{"compound": "Pd3PtGe", "space_group": "Pm", "method": "PBEsol", "volume [Å³ per atom]": 16}